Computed values

## CsIr3Ge5 (P6/mmm)
r2SCAN+rVV10 results
mean atomic volume: 23.3 A^3/atom

## LaZrOs4 (P6_3mc)
DFT-PBE results
mean atomic volume: 18.2 A^3/atom